First-principles data

We ran DFT-r2SCAN on BaNi₃Sb₂ (space group C2/m) and found that its colour CIELAB (L*) is 69, its colour CIELAB (a*) is 3, its colour CIELAB (b*) is 6 and its colour CIELAB (C*) is 6.

When GaNbV (space group Imma) is calculated with DFT-r2SCAN, the volume is 15.3 Å³ per atom.